Computed values

DD-RSH-CAM run on h-BN, substitutional La impurity at the B site (remark: the carriers may be the host's own) finished: zero-phonon line for electron capture in charge state +1 = 5.25 eV, relaxation energy E_rel (electron capture, initial charge +1) = 0.90 eV, ⟨ħω⟩ (e⁻ capture, initial q = +1) = 118 meV, lower bound on the electron–phonon coupling strength (Huang–Rhys S) for electron capture at defect charge +1 = 7.6, classical activation energy for non-radiative electron capture by a centre of charge +1 = 5.29 eV, peak emission energy Eem for electron capture at charge +1 (if radiative) = 4.36 eV
HSE06 run on rutile SnO2 in P4_2/mnm, substitutional Ru impurity at the Sn site finished: zero-phonon line for electron capture in charge state +1 = 1.52 eV, relaxation energy E_rel (electron capture, initial charge +1) = 0.67 eV, ⟨ħω⟩ (e⁻ capture, initial q = +1) = 78 meV, lower bound on the electron–phonon coupling strength (Huang–Rhys S) for electron capture at defect charge +1 = 8.5, classical activation energy for non-radiative electron capture by a centre of charge +1 = 0.28 eV, peak emission energy Eem for electron capture at charge +1 (if radiative) = 0.86 eV
r²SCAN with HSE06 band edges run on YAG (Y3Al5O12), Si interstitial defect (remark: a lower state may be missing; an unsure finite-size correction) finished: zero-phonon line for hole capture in charge state +2 = 3.39 eV, E_rel (h⁺ capture at q = +2) = 1.46 eV, average vibrational quantum for hole capture by a center of charge +2 = 77 meV, HR factor S, lower limit (h⁺ capture, charge state +2) = 19.0, classical barrier ΔEb for non-radiative hole capture in the +2 charge state = 0.64 eV, PL band width W(300 K) for hole capture by the +2 state = 0.83 eV
DD-RSH-CAM run on wurtzite AlN in P63mc, Ba on Al's site (remark: this method missed its lab check on levels) finished: zero-phonon line for electron capture in charge state 0 = 4.17 eV, relaxation energy E_rel (electron capture, initial charge 0) = 0.86 eV, ⟨ħω⟩ (e⁻ capture, initial q = 0) = 72 meV, lower bound on the electron–phonon coupling strength (Huang–Rhys S) for electron capture at defect charge 0 = 11.9, classical activation energy for non-radiative electron capture by a centre of charge 0 = 3.20 eV, peak emission energy Eem for electron capture at charge 0 (if radiative) = 3.32 eV
DD-RSH-CAM run on C in Fd-3m, Ag interstitial defect (remark: a lower state may be missing; not converged with the cell's size; this method missed its lab check on levels) finished: zero-phonon line for electron capture in charge state +1 = 3.18 eV, relaxation energy E_rel (electron capture, initial charge +1) = 0.69 eV, ⟨ħω⟩ (e⁻ capture, initial q = +1) = 60 meV, classical activation energy for non-radiative electron capture by a centre of charge +1 = 2.24 eV, peak emission energy Eem for electron capture at charge +1 (if radiative) = 2.49 eV, emission FWHM at 300 K for electron capture in charge state +1 = 0.53 eV
HSE06 run on 3C-SiC, substitutional Mn impurity at the Si site (remark: this method missed its lab check on levels) finished: zero-phonon line for hole capture in charge state 0 = 1.15 eV, E_rel (h⁺ capture at q = 0) = 0.35 eV, average vibrational quantum for hole capture by a center of charge 0 = 78 meV, HR factor S, lower limit (h⁺ capture, charge state 0) = 4.4, classical barrier ΔEb for non-radiative hole capture in the 0 charge state = 0.46 eV, emission peak energy for radiative hole capture in charge state 0 = 0.80 eV
HSE06 run on rhombohedral YOF in R-3m, As on F's site (remark: a charge may not be stable) finished: zero-phonon line for electron capture in charge state +2 = 3.41 eV, relaxation energy E_rel (electron capture, initial charge +2) = 2.78 eV
r²SCAN with HSE06 band edges + a polaron self-interaction correction run on ordered Hf0.5Zr0.5O2 in P2_1, Na interstitial defect, atomically ordered alloy (remark: the carriers may be the host's own; a lower state may be missing) finished: zero-phonon line for hole capture in charge state 0 = 4.89 eV, E_rel (h⁺ capture at q = 0) = 1.02 eV, average vibrational quantum for hole capture by a center of charge 0 = 62 meV, HR factor S, lower limit (h⁺ capture, charge state 0) = 16.5, classical barrier ΔEb for non-radiative hole capture in the 0 charge state = 3.67 eV, PL band width W(300 K) for hole capture by the 0 state = 0.65 eV
DD-RSH-CAM run on α-Ga2O3 in R-3c, Cu interstitial defect (remark: a lower state may be missing; this method missed its lab check on levels) finished: zero-phonon line for electron capture in charge state +3 = 4.24 eV, relaxation energy E_rel (electron capture, initial charge +3) = 1.33 eV, ⟨ħω⟩ (e⁻ capture, initial q = +3) = 75 meV, lower bound on the electron–phonon coupling strength (Huang–Rhys S) for electron capture at defect charge +3 = 17.6, classical activation energy for non-radiative electron capture by a centre of charge +3 = 1.60 eV, peak emission energy Eem for electron capture at charge +3 (if radiative) = 2.92 eV
r²SCAN with HSE06 band edges run on ferroelectric LiTaO3 in R3c, C interstitial defect (remark: a lower state may be missing) finished: zero-phonon line for hole capture in charge state +2 = 3.15 eV, E_rel (h⁺ capture at q = +2) = 1.93 eV, PL band width W(300 K) for hole capture by the +2 state = 0.97 eV
HSE06 run on zinc-blende GeSi in F-43m, La on Ge's site (remark: not converged with the cell's size; a charge may not be stable; not checked against measurements) finished: zero-phonon line for electron capture in charge state 0 = 0.67 eV, relaxation energy E_rel (electron capture, initial charge 0) = 0.20 eV, ⟨ħω⟩ (e⁻ capture, initial q = 0) = 23 meV, lower bound on the electron–phonon coupling strength (Huang–Rhys S) for electron capture at defect charge 0 = 8.7, classical activation energy for non-radiative electron capture by a centre of charge 0 = 0.27 eV, peak emission energy Eem for electron capture at charge 0 (if radiative) = 0.47 eV
DD-RSH-CAM run on t-ZrO2, Mo interstitial defect (remark: a lower state may be missing; a charge may not be stable; this method missed its lab check on levels) finished: zero-phonon line for electron capture in charge state +3 = 3.34 eV, relaxation energy E_rel (electron capture, initial charge +3) = 0.91 eV, ⟨ħω⟩ (e⁻ capture, initial q = +3) = 67 meV, lower bound on the electron–phonon coupling strength (Huang–Rhys S) for electron capture at defect charge +3 = 13.5, classical activation energy for non-radiative electron capture by a centre of charge +3 = 1.62 eV, peak emission energy Eem for electron capture at charge +3 (if radiative) = 2.43 eV
HSE06 run on 2H-MoTe2 in P63/mmc, Y on Mo's site (remark: the carriers may be the host's own; not checked against measurements) finished: zero-phonon line for electron capture in charge state 0 = 0.80 eV, relaxation energy E_rel (electron capture, initial charge 0) = 0.04 eV, peak emission energy Eem for electron capture at charge 0 (if radiative) = 0.76 eV, emission FWHM at 300 K for electron capture in charge state 0 = 0.11 eV
r²SCAN with HSE06 band edges run on Ge, Se on a lattice site (remark: an unsure finite-size correction; this method missed its lab check on levels) finished: zero-phonon line for hole capture in charge state 0 = 0.52 eV
r²SCAN with HSE06 band edges + a polaron self-interaction correction run on C-type Y2O3, substitutional Li impurity at the Y site, Wyckoff 8a site, 6-fold coordinated by O, mean neighbour distance 2.28 Å finished: zero-phonon line for electron capture in charge state -1 = 4.03 eV, relaxation energy E_rel (electron capture, initial charge -1) = 1.19 eV, ⟨ħω⟩ (e⁻ capture, initial q = -1) = 50 meV, lower bound on the electron–phonon coupling strength (Huang–Rhys S) for electron capture at defect charge -1 = 24.0, classical activation energy for non-radiative electron capture by a centre of charge -1 = 1.70 eV, emission FWHM at 300 K for electron capture in charge state -1 = 0.66 eV
r²SCAN with HSE06 band edges run on B-Ta2O5 in C2/c, vanadium (V, which isn't a vacancy) on Ta's site (remark: this method missed its lab check on levels) finished: zero-phonon line for hole capture in charge state -1 = 2.75 eV, E_rel (h⁺ capture at q = -1) = 0.76 eV, average vibrational quantum for hole capture by a center of charge -1 = 82 meV, HR factor S, lower limit (h⁺ capture, charge state -1) = 9.2, classical barrier ΔEb for non-radiative hole capture in the -1 charge state = 1.31 eV, PL band width W(300 K) for hole capture by the -1 state = 0.61 eV
DD-RSH-CAM run on ordered Sc0.125Al0.875N in Cm, substitutional Ta impurity at the Al site, ordered-alloy cell, site 2a, N coordination number 4, mean interatomic distance to these N atoms 1.91 Å finished: zero-phonon line for hole capture in charge state +1 = 3.76 eV, E_rel (h⁺ capture at q = +1) = 0.84 eV, average vibrational quantum for hole capture by a center of charge +1 = 83 meV, HR factor S, lower limit (h⁺ capture, charge state +1) = 10.1, classical barrier ΔEb for non-radiative hole capture in the +1 charge state = 2.55 eV, emission peak energy for radiative hole capture in charge state +1 = 2.92 eV
r²SCAN with HSE06 band edges run on rhombohedral BaTiO3, Al interstitial defect (remark: a lower state may be missing) finished: zero-phonon line for hole capture in charge state +2 = 3.39 eV, E_rel (h⁺ capture at q = +2) = 0.85 eV, average vibrational quantum for hole capture by a center of charge +2 = 74 meV, HR factor S, lower limit (h⁺ capture, charge state +2) = 11.6, classical barrier ΔEb for non-radiative hole capture in the +2 charge state = 1.89 eV, PL band width W(300 K) for hole capture by the +2 state = 0.63 eV
r²SCAN with HSE06 band edges run on ordered In0.125Al0.875N in Cm, B interstitial defect, atomically ordered alloy (remark: a lower state may be missing; an unsure finite-size correction) finished: zero-phonon line for hole capture in charge state +2 = 2.30 eV, E_rel (h⁺ capture at q = +2) = 1.13 eV, average vibrational quantum for hole capture by a center of charge +2 = 84 meV, HR factor S, lower limit (h⁺ capture, charge state +2) = 13.4, classical barrier ΔEb for non-radiative hole capture in the +2 charge state = 0.30 eV, PL band width W(300 K) for hole capture by the +2 state = 0.76 eV
r²SCAN with HSE06 band edges run on zeta-Nb2O5, substitutional As impurity at the O site, 8f site, 2-fold Nb coordination, ⟨d⟩ = 1.94 Å (remark: a lower state may be missing; this method missed its lab check on levels) finished: zero-phonon line for hole capture in charge state -1 = 3.03 eV, E_rel (h⁺ capture at q = -1) = 0.81 eV, average vibrational quantum for hole capture by a center of charge -1 = 48 meV, classical barrier ΔEb for non-radiative hole capture in the -1 charge state = 1.53 eV, PL band width W(300 K) for hole capture by the -1 state = 0.54 eV
DD-RSH-CAM run on 2H-WS2 in P63/mmc, I on S's site (remark: this method missed its lab check on levels) finished: zero-phonon line for hole capture in charge state 0 = 1.17 eV, E_rel (h⁺ capture at q = 0) = 0.10 eV, average vibrational quantum for hole capture by a center of charge 0 = 25 meV, HR factor S, lower limit (h⁺ capture, charge state 0) = 4.2, classical barrier ΔEb for non-radiative hole capture in the 0 charge state = 2.71 eV, emission peak energy for radiative hole capture in charge state 0 = 1.06 eV
DD-RSH-CAM run on MgO, substitutional Ti impurity at the Mg site (remark: this method missed its lab check on levels) finished: zero-phonon line for electron capture in charge state +2 = 4.49 eV, relaxation energy E_rel (electron capture, initial charge +2) = 1.47 eV, ⟨ħω⟩ (e⁻ capture, initial q = +2) = 84 meV, lower bound on the electron–phonon coupling strength (Huang–Rhys S) for electron capture at defect charge +2 = 17.5, classical activation energy for non-radiative electron capture by a centre of charge +2 = 1.55 eV, peak emission energy Eem for electron capture at charge +2 (if radiative) = 3.02 eV
r²SCAN+rVV10 with HSE06 band edges run on GeAsSe in Pnna, substitutional Sb impurity at the Se site (remark: this method missed its lab check on levels) finished: zero-phonon line for hole capture in charge state -1 = 1.35 eV, E_rel (h⁺ capture at q = -1) = 0.13 eV, average vibrational quantum for hole capture by a center of charge -1 = 24 meV, HR factor S, lower limit (h⁺ capture, charge state -1) = 5.4, classical barrier ΔEb for non-radiative hole capture in the -1 charge state = 2.84 eV, PL band width W(300 K) for hole capture by the -1 state = 0.20 eV
r²SCAN with HSE06 band edges run on CuAu-I Ga0.5Al0.5As, substitutional Ru impurity at the Ga site, atomically ordered alloy finished: zero-phonon line for electron capture in charge state +1 = 0.97 eV, relaxation energy E_rel (electron capture, initial charge +1) = 0.16 eV, ⟨ħω⟩ (e⁻ capture, initial q = +1) = 28 meV, lower bound on the electron–phonon coupling strength (Huang–Rhys S) for electron capture at defect charge +1 = 5.7, classical activation energy for non-radiative electron capture by a centre of charge +1 = 1.01 eV, emission FWHM at 300 K for electron capture in charge state +1 = 0.23 eV
DD-RSH-CAM run on ZnInGaO4 in R3m, substitutional Ir impurity at the Ga site finished: zero-phonon line for hole capture in charge state 0 = 2.72 eV, E_rel (h⁺ capture at q = 0) = 0.88 eV, average vibrational quantum for hole capture by a center of charge 0 = 75 meV, HR factor S, lower limit (h⁺ capture, charge state 0) = 11.8, classical barrier ΔEb for non-radiative hole capture in the 0 charge state = 0.97 eV, emission peak energy for radiative hole capture in charge state 0 = 1.84 eV
r²SCAN with HSE06 band edges run on Pb2ZrTiO6 in R3m, Cr on Zr's site (remark: a charge may not be stable; this method missed its lab check on levels) finished: zero-phonon line for electron capture in charge state 0 = 2.52 eV, relaxation energy E_rel (electron capture, initial charge 0) = 1.10 eV, ⟨ħω⟩ (e⁻ capture, initial q = 0) = 69 meV, classical activation energy for non-radiative electron capture by a centre of charge 0 = 0.46 eV, emission FWHM at 300 K for electron capture in charge state 0 = 0.69 eV
DD-RSH-CAM run on hexagonal CdSe, substitutional Ru impurity at the Cd site finished: zero-phonon line for electron capture in charge state +1 = 1.39 eV, relaxation energy E_rel (electron capture, initial charge +1) = 0.24 eV, ⟨ħω⟩ (e⁻ capture, initial q = +1) = 22 meV, lower bound on the electron–phonon coupling strength (Huang–Rhys S) for electron capture at defect charge +1 = 10.9, classical activation energy for non-radiative electron capture by a centre of charge +1 = 1.38 eV, peak emission energy Eem for electron capture at charge +1 (if radiative) = 1.15 eV
DD-RSH-CAM run on cristobalite-like GeSe2 in I-42d, substitutional Ti impurity at the Ge site (remark: this method missed its lab check on levels) finished: zero-phonon line for hole capture in charge state -1 = 1.48 eV, E_rel (h⁺ capture at q = -1) = 0.32 eV, average vibrational quantum for hole capture by a center of charge -1 = 29 meV, HR factor S, lower limit (h⁺ capture, charge state -1) = 10.9, classical barrier ΔEb for non-radiative hole capture in the -1 charge state = 1.05 eV, emission peak energy for radiative hole capture in charge state -1 = 1.16 eV
HSE06 run on GaN, substitutional Sb impurity at the Ga site (remark: a charge may not be stable) finished: zero-phonon line for hole capture in charge state +1 = 2.65 eV, E_rel (h⁺ capture at q = +1) = 0.76 eV, average vibrational quantum for hole capture by a center of charge +1 = 76 meV, HR factor S, lower limit (h⁺ capture, charge state +1) = 10.0, classical barrier ΔEb for non-radiative hole capture in the +1 charge state = 1.17 eV, emission peak energy for radiative hole capture in charge state +1 = 1.89 eV
HSE06 run on trigonal LiNbO3, substitutional In impurity at the Li site finished: zero-phonon line for hole capture in charge state +1 = 4.53 eV, E_rel (h⁺ capture at q = +1) = 0.58 eV, average vibrational quantum for hole capture by a center of charge +1 = 81 meV, HR factor S, lower limit (h⁺ capture, charge state +1) = 7.2, classical barrier ΔEb for non-radiative hole capture in the +1 charge state = 6.69 eV, emission peak energy for radiative hole capture in charge state +1 = 3.94 eV
r²SCAN+rVV10 with HSE06 band edges run on 2H-WSe2 in P6_3/mmc, substitutional Zr impurity at the W site finished: zero-phonon line for hole capture in charge state -2 = 0.76 eV, E_rel (h⁺ capture at q = -2) = 0.01 eV, PL band width W(300 K) for hole capture by the -2 state = 0.06 eV
HSE06 run on FeSi-type RuSi, Co interstitial defect (remark: an unsure finite-size correction; a lower state may be missing; a charge may not be stable; this method missed its lab check on levels) finished: zero-phonon line for hole capture in charge state 0 = 0.39 eV, E_rel (h⁺ capture at q = 0) = 0.14 eV, average vibrational quantum for hole capture by a center of charge 0 = 34 meV, HR factor S, lower limit (h⁺ capture, charge state 0) = 4.0, classical barrier ΔEb for non-radiative hole capture in the 0 charge state = 0.12 eV, emission peak energy for radiative hole capture in charge state 0 = 0.25 eV